| Compound | Case | Theory | Remark | Quadrupole coupling C_Q of ¹⁷O [MHz] | Field-gradient asymmetry η |
|---|---|---|---|---|---|
| low-density amorphous structure of InGaZnO₄ at 5.24 grams per cubic centimetre | O atom (bonded to 1 In and 3 Zn at 1.93 to 2.21 Å), sample 1, generated by quenching, no defect introduced | r2SCAN meta-GGA | such values missed their lab check; a learned potential made the glass | 1.98 | 0.56 |